First-principles data

the reaction Rh(EtCp)(chd)* → Rh(EtCp)* + chd* on Rh(100), chd: 1,3-cyclohexadiene
functional: rev-vdW-DF2
remark: this method puts whole depositions too far uphill
energy change of the surface reaction, each species adsorbed on its own: -2.67 eV

AlCl₂(ads) → AlCl(ads) + Cl(ads) on Al-terminated D023-ZrAl₃(110)
functional: rev-vdW-DF2
remark: this method puts whole depositions too far uphill
energy change of the surface reaction, each species adsorbed on its own: 0.10 eV